Computed values

orthorhombic Hf-Ta-Mo compound HfTa₂Mo (Immm) | DFT (r2SCAN) | Ta NQCC (absolute value) 316 MHz | highest nuclear quadrupole resonance frequency of tantalum 63.5 MHz | principal component of the electric field gradient at the molybdenum site -4.08 ×10²¹ V/m² | asymmetry parameter of the electric field gradient at Mo 0.84 | Mo NQCC (absolute value) 2.17 MHz | highest nuclear quadrupole resonance frequency of molybdenum 0.590 MHz
Na3AlAs2 (Ibam) | DFT (r2SCAN) | As NQCC (absolute value) 60.7 MHz | highest nuclear quadrupole resonance frequency of arsenic 30.5 MHz
orthorhombic Sc₂ZrNiCu₂Ga₃ (Amm2) | DFT (r2SCAN) | Zr NQCC (absolute value) 11.0 MHz | highest nuclear quadrupole resonance frequency of zirconium 3.11 MHz | principal component of the electric field gradient at the nickel site 3.02 ×10²¹ V/m² | asymmetry parameter of the electric field gradient at Ni 0.20 | Ni NQCC (absolute value) 11.8 MHz | highest nuclear quadrupole resonance frequency of nickel 5.95 MHz
Ba2ScSb2 (Ibam) | r2SCAN+rVV10 | Sc NQCC (absolute value) 15.4 MHz | highest nuclear quadrupole resonance frequency of scandium 3.28 MHz | principal component of the electric field gradient at the antimony site 7.97 ×10²¹ V/m² | asymmetry parameter of the electric field gradient at Sb 0.24 | Sb NQCC (absolute value) 105 MHz | highest nuclear quadrupole resonance frequency of antimony 31.0 MHz
tetragonal Ag₂CuSbS₄ (I4̄2m) | DFT (r2SCAN) | S NQCC (absolute value) 29.2 MHz | highest nuclear quadrupole resonance frequency of sulfur 14.8 MHz
monoclinic barium strontium platinum oxide BaSr₂PtO₆ (P2₁/c) | DFT (r2SCAN) | Sr NQCC (absolute value) 44.3 MHz | highest nuclear quadrupole resonance frequency of strontium 6.76 MHz
Ca2Pd4BiSb3 (P-4m2) | DFT (r2SCAN) | Bi NQCC (absolute value) 482 MHz | highest nuclear quadrupole resonance frequency of bismuth 80.4 MHz
hexagonal ordered Mg₁.₅Hg₁.₅Pd (P6̄2m) | DFT (r2SCAN) | Pd NQCC (absolute value) 17.6 MHz | highest nuclear quadrupole resonance frequency of palladium 5.28 MHz
monoclinic Ti-V-Mo compound Ti₂V₅Mo₂ (C2/m) | DFT (r2SCAN) | Mo NQCC (absolute value) 1.18 MHz | highest nuclear quadrupole resonance frequency of molybdenum 0.323 MHz
K2CrBr4 (P4/mmm) | r2SCAN+U+rVV10 | Cr NQCC (absolute value) 5.91 MHz | highest nuclear quadrupole resonance frequency of chromium 2.95 MHz | principal component of the electric field gradient at the bromine site 16.8 ×10²¹ V/m² | asymmetry parameter of the electric field gradient at Br 0.32 | Br NQCC (absolute value) 125 MHz | highest nuclear quadrupole resonance frequency of bromine 63.7 MHz
tetragonal zirconium copper germanide Zr₄CuGe (P4/mcc) | DFT (r2SCAN) | Cu NQCC (absolute value) 17.1 MHz | highest nuclear quadrupole resonance frequency of copper 8.56 MHz | principal component of the electric field gradient at the germanium site 13.7 ×10²¹ V/m² | asymmetry parameter of the electric field gradient at Ge 0.00 | Ge NQCC (absolute value) 64.7 MHz | highest nuclear quadrupole resonance frequency of germanium 10.8 MHz
BaNiHfS3 (P21/m) | DFT (r2SCAN) | Ni NQCC (absolute value) 6.47 MHz | highest nuclear quadrupole resonance frequency of nickel 3.44 MHz | principal component of the electric field gradient at the hafnium site -10.6 ×10²¹ V/m² | asymmetry parameter of the electric field gradient at Hf 0.84 | Hf NQCC (absolute value) 865 MHz | highest nuclear quadrupole resonance frequency of hafnium 171 MHz
C10H8F3LiN4O (P-1) | r2SCAN+rVV10 | O NQCC (absolute value) 11.6 MHz | highest nuclear quadrupole resonance frequency of oxygen 3.16 MHz
hexagonal GdBr₂F (P6₃/mmc) | r2SCAN+rVV10 | Br NQCC (absolute value) 13.1 MHz | highest nuclear quadrupole resonance frequency of bromine 6.57 MHz | principal component of the electric field gradient at the fluorine site -6.32 ×10²¹ V/m² | asymmetry parameter of the electric field gradient at F 0.00
tetragonal calcium cobalt arsenide CaCo₄As₂ (P4₂/mnm) | DFT (r2SCAN) | Co NQCC (absolute value) 28.4 MHz | highest nuclear quadrupole resonance frequency of cobalt 6.07 MHz | principal component of the electric field gradient at the arsenic site -7.26 ×10²¹ V/m² | asymmetry parameter of the electric field gradient at As 0.91 | As NQCC (absolute value) 54.6 MHz | highest nuclear quadrupole resonance frequency of arsenic 30.8 MHz
tetragonal Ba₃Nb₂O₅S₂ (I4/mmm) | DFT (r2SCAN) | S NQCC (absolute value) 7.73 MHz | highest nuclear quadrupole resonance frequency of sulfur 3.87 MHz